Calculated properties

Formula & Space group & Functional & Total magnetic moment per atom [μB per atom] \\
\hline
NaPuO2 & C2/c, no. 15 & r2SCAN meta-GGA & 1.25 \\
LiLa2CrO6 & P-1, no. 2 & r²SCAN+U & 0.10 \\
Sr4SnSbO & Cmcm, no. 63 & r²SCAN+rVV10 & 0.00 \\
NaPu2F7 & R-3m & r²SCAN+U & 0.00 \\
ordered Zr3In0.5Ga1.5 & Cmcm, no. 63 & r2SCAN meta-GGA & 0.00 \\
Rb2Mo(IO3)6 & R-3, no. 148 & r2SCAN meta-GGA & 0.00 \\
C18H10Ca2CuO14 & P-1, no. 2 & r²SCAN+rVV10 & 0.02 \\
RbLi3Np2S6 & C2/m, no. 12 & r²SCAN+rVV10 & 0.00 \\
RbMn(CO3)2 & P-1, no. 2 & r²SCAN+U & 0.00 \\
ScCr2S4 & Imma, no. 74 & r2SCAN meta-GGA & 1.00 \\
Ni3Ir7 & C2/m & r2SCAN meta-GGA & 0.49 \\
Ga2UBr6 & P21/c, no. 14 & r²SCAN+U & 0.22 \\